According to transition-state theory on PBEsol, a single In adatom on bare GaN(10-10) (remark: the same calculation in r2SCAN+rVV10 missed its lab check on barriers; the prefactor is assumed, and may be tenfold off) has a rate per path of hopping in the second easiest direction (25 °C) of 0.10 s⁻¹, a rate per path of hopping in the second easiest direction (100 °C) of 74 s⁻¹, a rate per path of hopping in the second easiest direction (250 °C) of 150000 s⁻¹ and a rate per path of hopping in the second easiest direction (400 °C) of 1.1e+07 s⁻¹.